First-principles data

r²SCAN predicts that CdHg<sub>2</sub>Zn<sub>2</sub>Te<sub>5</sub> (R3m, rhombohedral) has a calculated band gap of 0.46 eV.

DFT-LDA gives MoRh<sub>2</sub>Al (P4/mmm, tetragonal) a volume of 13.4 Å³ per atom.

MACE-MPA-0 (machine-learned potential) gives HfTiNb<sub>6</sub> (Cmmm, orthorhombic) a shear modulus (Hill average) of 9.74 GPa, a Young's modulus (Hill average) of 28.52 GPa, a Poisson's ratio (Hill average) of 0.464, a longitudinal speed of sound in a polycrystal of 4.090 km/s, a transverse speed of sound in a polycrystal of 1.054 km/s and an elastic Debye temperature of 135.3 K.

DSH+SOC predicts that CuC<sub>2</sub>NH<sub>2</sub>Br (P-1, triclinic) (+1.2% biaxial strain in the (010) plane) has a calculated smallest direct gap of 3.891 eV.

r²SCAN predicts that GeSi6C (P3m1) (remark: without LO-TO splitting) has a highest zone-center phonon of 720 cm⁻¹.

PBEsol+DMFT predicts that half-Heusler TiPtGe (F-43m, cubic) has a largest lasting moment of a d shell in the paramagnet of 0.018 μB and a largest instantaneous moment of a d shell of 1.573 μB.

r²SCAN gives platinum (+1% biaxial strain in the (110) plane, other dimensions held) a calculated band gap of 0.00 eV. Measurements on unstrained Pt (Fm-3m) find a band gap of 0 eV (a metal, no gap).

PET-OMAD-S (machine-learned potential) predicts that TiTaMo2 (F-43m) has a shear modulus (Hill average) of 46.53 GPa, a Young's modulus (Hill average) of 129.4 GPa, an elastic constant C11 of 276.6 GPa, an elastic constant C12 of 156.0 GPa, an elastic constant C44 of 39.10 GPa and a Poisson's ratio (Hill average) of 0.390.